Simulation summary

Compound & Symmetry & Case & Functional & Remark & Result \\
\hline
Y3PtAl3Sn2 & P-62m & on the lattice of Y3CoAl3Sn2 & HSE12s & - & density of states within about 0.2 eV of the Fermi energy 0.400 states/eV per atom \\
tetragonal TiNb$_{2}$Si$_{2}$ & P4/mbm, #127 & - & DFT-HSE06 & - & density of states within about 0.2 eV of the Fermi energy 0.194 states/eV per atom \\
tetragonal Mg$_{4}$LaZn & P4/mmm, #123 & - & DFT-HSE06 & doubtful & density of states within about 0.2 eV of the Fermi energy 0.424 states/eV per atom \\
hexagonal NbNi$_{6}$Ga & P-6m2, #187 & - & r2SCAN+rVV10 & - & density of states within about 0.2 eV of the Fermi energy 0.448 states/eV per atom \\
Co3Ag2Al & C2/m & - & rev-vdW-DF2 & - & density of states within about 0.2 eV of the Fermi energy 0.877 states/eV per atom; spin polarization around the Fermi energy -60.23 %; maximum atom-resolved spin moment 1.670 μB \\
monoclinic Ag$_{2}$ZnGeSeTe$_{3}$ & Cm, #8 & - & DFT-PBEsol & - & density of states within about 0.2 eV of the Fermi energy 0.134 states/eV per atom \\
tetragonal YTiGe & P4/nmm, #129 & constrained to the YZrGe lattice & r2SCAN+SOC & - & density of states within about 0.2 eV of the Fermi energy 0.961 states/eV per atom \\
trigonal TiSeTe & P-3m1, #164 & - & r2SCAN+rVV10 & - & density of states within about 0.2 eV of the Fermi energy 0.338 states/eV per atom \\
SiGe4C & P3m1 & +2.25% uniaxial strain along [1-100], other dimensions held & OFR2 & - & density of states within about 0.2 eV of the Fermi energy 0.079 states/eV per atom \\
hexagonal ZrNiZnAl & P-6m2, #187 & - & DFT (LDA) & - & density of states within about 0.2 eV of the Fermi energy 0.337 states/eV per atom \\
trigonal CuRh$_{2}$ & P-3m1, #164 & constrained to the IrRh$_{2}$ lattice & DFT-HSE06 & - & density of states within about 0.2 eV of the Fermi energy 0.742 states/eV per atom; mean Fermi velocity ⟨v$_{F}$⟩ 5.143 10⁵ m/s \\
monoclinic AuGeAs$_{2}$ & C2/m, #12 & under an applied pressure of 5 GPa & r2SCAN+SOC & - & density of states within about 0.2 eV of the Fermi energy 0.310 states/eV per atom; mean Fermi velocity ⟨v$_{F}$⟩ 9.361 10⁵ m/s \\